Q: What does r2SCAN give for substitutional zinc on the manganese site (Zn_{Mn}) (8-fold site) in Mn3Al4 [I4/mmm, no. 139] (substitution level 1/15) (remark: doubtful: the cells may be in different spin or electronic states, so their differences needn't come from the stated change)?
A: The substitution energy E_sub is 1.88 eV.

Q: What does PBEsol give for a (010)-oriented surface of Cu2ZnSiSSe3 [Cm, no. 8] (15.4 Å thin film)?
A: The surface energy γ is 0.56 J/m².

Q: What does PET-OMat-S (machine-learned potential) give for TaMo3Rh2Co2 [Fmm2, no. 42]?
A: The Hill-averaged shear modulus GH is 89.91 GPa, the Young's modulus (Voigt–Reuss–Hill average) is 239.7 GPa, the highest phonon frequency at q = 0 for the cell used in the calculation is 251.3 cm^-1, the mixing enthalpy with respect to Pmmm Mo2RhCo and Pmmm Ta2RhCo is -5.658 meV/atom, the polycrystalline Poisson's ratio ν (Hill average) is 0.333 and the speed of sound (longitudinal, polycrystalline) is 5.558 km/s.

Q: What does PBEsol give for the (100) surface of Pt4Ni3Sn [I4/mmm] (9.7 Å film)?
A: The density of states within about 0.2 eV of the Fermi energy is 1.280 states/eV per atom, the spin polarisation of the electronic states near the Fermi level is -46.02 % and the largest single-site spin moment (m_max) is 0.713 μB.

Q: What does DD-PBE0 give for substitutional antimony on the titanium site (Sb_{Ti}) in Cs2Ag2TiS4 [P4_2/mcm, no. 132] (substitution level 1/4)?
A: The computed HOMO-LUMO gap is 1.292 eV, the total spin moment ms of the cell is 1 μB and the largest single-site spin moment (m_max) is 0.161 μB.

Q: What does r2SCAN give for a (110)-oriented surface of CoNi3 [P4/mmm, no. 123] (6.9 Å thin film) (remark: doubtful: it includes the strain energy of another functional's geometry)?
A: The surface energy γ is 2.54 J/m².

Q: What does GLLB-SC give for Ga2SiTe [I-42d, no. 122]?
A: The effective mass of electrons is 0.17 m_0.

Task: estimate the LDA result for substitutional tantalum on the zirconium site (Ta_{Zr}) (site 1 of 2) in Zr3Ir2NiZnAl2 [Cm, no. 8] (substitution level 1/9) (remark: doubtful: it includes the strain energy of another functional's geometry).
Answer: substitution energy E_sub 0.90 eV

Q: What does PBEsol give for a (11-20)-oriented surface of Cd5SSe3Te [R3m, no. 160] (8.6 Å thin film)?
A: The conduction band minimum below the vacuum level is 4.26 eV.

Q: What does HSE06 give for a (100)-oriented surface of Ba4LaO5 [I4, no. 79] (8.5 Å thin film)?
A: The density of states within about 0.2 eV of the Fermi energy is 0.181 states/eV per atom.

Q: What does PBEsol give for a (100)-oriented surface of MgMnPd6 [I4mm, no. 107] (7.8 Å thin film)?
A: The ⟨dNN⟩ is 2.677 Å, the vertical distance between the film's topmost and bottommost nuclei is 6.010 Å and the shortest interatomic distance is 2.634 Å.

Q: What does optPBE-vdW give for a (100)-oriented surface of Pu2Ni2Sn [P4/mbm, no. 127] (10.5 Å thin film) (remark: not the ground state)?
A: The total magnetic moment per atom is 2.07 Bohr magnetons per atom.

Task: estimate the HLE17 result for a (010)-oriented surface of CaYAgS3 [P2_1/m, no. 11] (7.8 Å thin film).
Answer: conduction band minimum below the vacuum level 3.90 eV

Q: What does r2SCAN+rVV10 give for a neutral hydrogen interstitial defect (H_{i}) in BaMnS2O8 [R-3, no. 148] (relative to the pure elements, supercell of 36 atoms) (remark: doubtful: it includes the strain energy of another functional's geometry)?
A: The ΔEf is 3.66 eV.

Q: What does HSE12s give for substitutional hafnium on the barium site (Hf_{Ba}) (20-fold site) in BaPt3 [C2/m, no. 12] (substitution level 1/9)?
A: The density of states within about 0.4 eV of the Fermi energy is 0.458 states/eV per atom.

Task: estimate the r2SCAN result for kingstonite (Rh3S4).
Answer: density of states within about 0.4 eV of the Fermi energy 0.254 states/eV per atom

Q: What does PBEsol give for the (100) surface of VGeSb [P4/nmm] (9.0 Å film)?
A: The ⟨dNN⟩ is 2.613 Å, the vertical distance between the film's topmost and bottommost nuclei is 7.418 Å and the shortest interatomic distance is 2.484 Å.

Task: estimate the r2SCAN result for a neutral vacant niobium site (Va_{Nb}) (site 3 of 3) in Nb5Te [Cmmm, no. 65] (24 atoms per supercell).
Answer: average outward displacement of the defect's nearest neighbors -0.025 Å and maximum atomic displacement in the host lattice 0.090 Å

Task: estimate the PBEsol result for a neutral vacant iron site (Va_{Fe}) in Ca2FeIrO6 [C2/m, no. 12] (relative to the pure elements, supercell of 40 atoms) (remark: not the ground state; doubtful).
Answer: ΔEf 3.63 eV

Task: estimate the HSE06 result for substitutional titanium on the tungsten site (Ti_{W}) in NbWMo2 [F-43m, no. 216] (substitution level 1/8).
Answer: substitution energy E_sub -0.06 eV

Q: What does HSE06 give for a (100)-oriented surface of Hf5NbIn2 [I4/mmm, no. 139] (4.3 Å thin film) (remark: doubtful: it includes the strain energy of another functional's geometry)?
A: The surface energy γ is 1.63 J/m².

Q: What does HSE06 give for substitutional germanium on the gallium site (Ge_{Ga}) in TiPt2Ga [Pmmn, no. 59] (substitution level 1/8)?
A: The substitution energy E_sub is 0.74 eV.

Q: What does r2SCAN+SOC give for the (001) surface of Zr5S2 [C2/c] (15.9 Å film)?
A: The density of states within about 0.2 eV of the Fermi energy is 0.738 states/eV per atom.

Q: What does rev-vdW-DF2 give for Ca substituting for Au in L12 AuCu3 [Pm-3m] (1 in 8)?
A: The density of states within about 0.4 eV of the Fermi energy is 0.306 states/eV per atom.